| Crystal | Symmetry | Functional | Energy above hull [meV/atom] | Cohesive energy [eV/atom] | Density [g/cm³] |
|---|---|---|---|---|---|
| CrCuP$_2$Se$_6$ | C2 | r2SCAN+rVV10 | 0.0 | 3.45 | 4.88 |